{"formula": "InGaZnO4 quenched into the amorphous state at 270 K ps⁻¹", "case": "O atom (bonded to 3 In and 1 Zn; 2.43 Å from the defect) at an O vacancy holding two H (charge 0; as two H on metals; the missing O was bonded to 1 In, 1 Ga and 2 Zn; nearest metals Ga at 1.9 Å, Zn at 2.1 Å, Zn at 3.1 Å, In at 3.3 Å and In at 3.4 Å)", "xc": "HSE06 on r2SCAN geometries", "remark": "such values missed their lab check; a learned potential made the glass; includes a lasting rearrangement of the glass", "¹⁷O NMR quadrupolar coupling parameter C_Q [MHz]": -2.66}